Simulation summary

r2SCAN predicts that an O atom (bonded to 1 In, 1 Ga and 2 Zn; 2.97 Å from the defect) at an O vacancy holding two H (charge +2; as one H on metal and a hydroxyl; the missing O was bonded to 4 In; nearest metals In at 2.0 Å, In at 2.3 Å, In at 2.4 Å, In at 2.7 Å and In at 3.6 Å) in non-crystalline In–Ga–Zn oxide with [In]:[Ga]:[Zn] = 2:1:1 (remark: such values missed their lab check; a learned potential made the glass) has a quadrupole coupling C_Q of ¹⁷O of 2.99 MHz and a field-gradient asymmetry η of 0.71. r²SCAN on HSE06 geometries gives Cu on Ti's site in anatase TiO2 [I41/amd] (charge +1, spin 2, about Cs symmetry, nucleus: Ti with 6 O at 1.84 to 2.28 Å, 3.32 Å from the atom with the most spin) (remark: hardly checked against measurements for such a metal; a lower, rearranged state exists; in a test radical the isotropic part was over 25% off the all-electron value) an isotropic ⁴⁷Ti hyperfine coupling a of 2.47 MHz and an axial ⁴⁷Ti hyperfine coupling b (A∥ = a + 2b) of 0.06 MHz. r²SCAN+rVV10 predicts that the band of the bend of SiH bonded to three Si (2 modes per cell) at the reacting site after the step PH3(g) → PH2* + H* (at two neighbouring top atoms (bare Si and bare Si)) on H/Si(111) (H-capped everywhere but the reacting site) (supercell cross-section 1.2 nm²) (remark: not checked against measurements; this method's intensities are noisy on Si and Ge, and weak ones by twofold or more; the product may have lower forms) has an infrared intensity (per cell, field normal to the surface) of 0.0 km/mol. PBEsol gives the band of the N-H stretch of NH bonded to Mo and N (mixed with the antisymmetric N-H stretch of hydrogen-bonded NH2 bonded to N; one mode per cell) at the reacting site after the step N-MoF5* + N2H4 → N-MoF4(NHNH2)* + HF (earlier: MoF6 binds at N-H and loses F as HF; one surface proton had also moved) on NH<sub>2</sub>/NH-terminated β-Si<sub>3</sub>N<sub>4</sub>(0001) (6.0 NH<sub>2</sub> nm⁻², 6.0 NH nm⁻²) (supercell cross-section 1.5 nm²) (remark: the product may have lower forms) a mean length of the stretching bonds of 1.023 Å. r²SCAN on r²SCAN+rVV10 geometries gives one H2 molecule in amorphous SiBCN containing 8 atomic percent hydrogen (modeled as Si<sub>28</sub>B<sub>24</sub>N<sub>54</sub>C<sub>8</sub>H<sub>10</sub>) (at the bottleneck of a single glass model, ring made of 5 Si, 2 B and 7 N, centered 1.68 Å from the nearest atom of the undeformed glass, closest gas–glass pair H–H at 1.81 Å) (remark: not checked against measurements; the glass is a bond-switching model; for the intact gas, which may also react with the glass) a barrier to permeation (highest point of the easiest path through the glass, relative to the free gas) of 0.46 eV and a barrier to diffusion (highest point of the easiest path through the glass, relative to the lowest site) of 0.52 eV. HSE06 ΔSCF on r²SCAN+rVV10 geometries predicts that an N atom (in C8H25N4Zr; bonded to 2 C and Zr; one of 2 alike) of reacted Zr(NMe2)4 (turned into C8H25N4Zr (with H from the slab, on Ga and O)) on a-InGaZnO<sub>4</sub> (6.9 OH/nm²) (0.86 nm⁻² coverage) (remark: its lab check passed, but had no case like this; one small patch, and a learned potential made the glass; the surface is metastable, as it has a lower form; other products may be lower) has a core-level N 1s binding energy (from the vacuum level of the adsorbate-free surface, calibrated to one measured line) of 402.31 eV. r2SCAN predicts that a Zn atom (neighbours O at 1.90, 2.01, 2.08 and 2.20 Å; nearest metal Zn at 3.04 Å; 3.81 Å from the defect) at an O vacancy (charge +2; the missing O was bonded to 3 Ga; nearest metals Ga at 1.7 Å, Ga at 1.9 Å, Zn at 3.1 Å, Zn at 3.3 Å and Ga at 3.4 Å) in non-crystalline In–Ga–Zn oxide with [In]:[Ga]:[Zn] = 1:3:2 (remark: such values missed their lab check; a learned potential made the glass; includes a lasting rearrangement of the glass) has a quadrupole coupling C_Q of ⁶⁷Zn of 40.0 MHz and a field-gradient asymmetry η of 0.35. ωB97M(2) with measured sublimation enthalpies and rev-vdW-DF2's formation energy of the solid predicts that the reaction 2 Ni(CH2CHCH2)Cp(g) + SiHCl3(g) + 3 H2(g) → Ni2Si(s) + 2 CpH(g) + 2 CH3CHCH2(g) + 3 HCl(g) (remark: the same calculation in ωB97M-V missed its lab check) has a reaction enthalpy at 298 K of 1.44 eV. ωB97M-V//ωB97X-D3(BJ) gives the gas-phase dissociation Si(tBu)Cl3⁻ → SiCl3 + tBu⁻ (remark: not checked against measurements) a dissociation energy at 0 K of 4.05 eV. optB88-vdW//rev-vdW-DF2 predicts that the dissociation of adsorbed CO into C and O adatoms on Ir(211) at an initial O coverage of 3.7 nm⁻² (cell cross-section 1.09 nm^2) (remark: the same calculation in rev-vdW-DF2 missed its lab check on clean surfaces' barriers) has an activation barrier from the adsorbed reactant of 2.76 eV, a reverse activation barrier from the separately adsorbed products of 0.65 eV, an energy of the transition state relative to the gas-phase reactant of 0.73 eV and an energy of the transition state less that on the clean surface, both relative to the gas of 0.96 eV. r²SCAN ΔSCF on r²SCAN+rVV10 geometries predicts that a C atom (bonded to 3 H and C; one of 2 alike) of intact adsorbed iPrOH on bare Mo(110) (coverage 0.89 per nm²) (remark: not checked against measurements) has an initial-state part of the C 1s shift (relative to C bonded to 3 H and C in gaseous iPrOH, after adding the adsorbate-free surface's work function) of 1.59 eV. ωB97M-V//ωB97X-D3(BJ) gives the gas-phase dissociative electron attachment e⁻ + CoBr(CO) → Co(CO) + Br⁻ (remark: not checked against measurements; spin-contaminated) a thermochemical threshold energy at 0 K of 0.86 eV. RPBE//r²SCAN+rVV10 predicts that the reaction Mo(cht)(CO)3 → C10H7MoO3* + H* (by C-H scission; Mo(cht)(CO)3 = tricarbonyl(cycloheptatriene)molybdenum) on clean Pt(111) surface (simulation cell cross-section 1.07 nm²) (remark: r2SCAN+rVV10 missed its lab check on barriers; crowded by its periodic images; its electronic state is in doubt) has a transition-state energy (relative to the separated reactants) of 0.60 eV. r²SCAN+rVV10 predicts that (Gd, Nb) co-doped monoclinic Hf<sub>0.5</sub>Zr<sub>0.5</sub>O<sub>2</sub> (P21/c) with 12.5% Gd and 12.5% Nb on the cation sites (fully relaxed, single Hf<sub>12</sub>Zr<sub>12</sub>Gd<sub>4</sub>Nb<sub>4</sub>O<sub>64</sub> SQS) has a density of 7.785 g/cm³ and an effective polar phonon frequency of 329 cm-1. HSE06 gives O vacancy with added N near the amorphous HfO<sub>2</sub>/amorphous InGa<sub>3</sub>Zn<sub>2</sub>O<sub>8</sub> interface (depth in a-HfO<sub>2</sub> = 2.0 Å, relative to interface 1) (remark: one site in one model) a net spin moment (charge state -1) of 0.00 μB, a length of the N atom's shortest bond, to Zn (charge state -1) of 2.015 Å and an intrinsic atomic orbital (IAO) charge of the N atom (charge state -1) of -1.01 e. RPBE on rescaled r²SCAN geometries predicts that mode I cleavage on (111) in TiN [Fm-3m] (cleaved between atomic layers 1.22 Å apart, one surface N-terminated and the other Ti-terminated) (remark: not checked against measurements) has a relaxed work of separation (both faces together, in the 1×1 cell) of 5.97 J/m², a rigid work of separation (both faces together, unrelaxed) of 8.98 J/m² and a peak traction (in rigid separation, estimated at r2SCAN's peak opening) of 58.7 GPa.